First-principles data

formula & space group & case & theory & remark & result \\
\hline
ZnBeGe$_2$N$_4$ & #82 & (110) facet & DD-RSH-CAM, as a correction to r2SCAN & from the mean of two faces 0.6 eV apart & electron affinity (EA) from the DD-RSH-CAM hybrid functional 2.72 eV; ionisation energy of the most stable surface (DD-RSH-CAM) 7.13 eV \\
LiNb3O8 & P21/c & Zr on Nb's site & the study of a defect (r2SCAN, along one configuration coordinate) & - & Huang–Rhys parameter S of the defect center 20.3; room-temperature spectral width of the acceptor emission 0.719 eV \\